Calculations on HgMg2Se4Zn (P-4m2) with r2SCAN (remark: without LO-TO splitting) yield a highest zone-center phonon of 328 cm⁻¹. Calculations on Ag4Cl5Na (I4/mmm) (uniaxial strain ε = -0.75% along [001]) with GFN1-xTB (tight binding) yield an energy relative to the unstrained cell of 0.300 meV/atom and a uniaxial stress, positive in tension of -0.602 GPa. With HSE06, we obtain for KLiS2Sn (C2/m) (pressurized to 3 GPa) a longest distance from K to its first shell of neighbours of 3.456 Å and a change in volume of -14.03 %. Calculations on MgO3Zn2 (I4/mmm) with r2SCAN yield a lattice constant a of 3.008 Å, a lattice constant c of 12.74 Å, a density of 5.847 g/cm³, a mean distance to the nearest neighbour of 2.116 Å, a shortest distance from Zn to its first shell of neighbours of 2.127 Å and a longest distance from Zn to its first shell of neighbours of 2.137 Å.